Calculated properties

## gaseous TaF5(CO), name: carbonylpentafluorotantalum
binary-encounter-Bethe (BEB) theory on G0W0 levels//ωB97X-D3(BJ) results
remark: not checked against measurements
total electron-impact ionization cross section at 200 eV: 11.1 Å²
total electron-impact ionization cross section at 500 eV: 7.38 Å²
total electron-impact ionization cross section at 1000 eV: 4.70 Å²

## gaseous InF2Cl, name: chlorodifluoroindium
binary-encounter-Bethe (BEB) theory on G0W0 levels//ωB97X-D3(BJ) results
remark: not checked against measurements
total electron-impact ionization cross section at 200 eV: 8.09 Å²
total electron-impact ionization cross section at 500 eV: 5.22 Å²
total electron-impact ionization cross section at 1000 eV: 3.30 Å²

## gaseous GeF4(OMe2), name: (dimethyl ether)tetrafluorogermanium
binary-encounter-Bethe (BEB) theory on G0W0 levels//ωB97X-D3(BJ) results
remark: not checked against measurements
total electron-impact ionization cross section at 200 eV: 12.6 Å²
total electron-impact ionization cross section at 500 eV: 8.04 Å²
total electron-impact ionization cross section at 1000 eV: 5.04 Å²

## gaseous OsO4, name: osmium tetroxide
binary-encounter-Bethe (BEB) theory on G0W0 levels//ωB97X-D3(BJ) results
remark: not checked against measurements
total electron-impact ionization cross section at 200 eV: 8.76 Å²
total electron-impact ionization cross section at 500 eV: 5.58 Å²
total electron-impact ionization cross section at 1000 eV: 3.50 Å²

## gaseous CF3SO3H, name: trifluoromethanesulfonic acid
binary-encounter-Bethe (BEB) theory on G0W0 levels//ωB97X-D3(BJ) results
remark: not checked against measurements
total electron-impact ionization cross section at 200 eV: 10.7 Å²
total electron-impact ionization cross section at 500 eV: 6.94 Å²
total electron-impact ionization cross section at 1000 eV: 4.39 Å²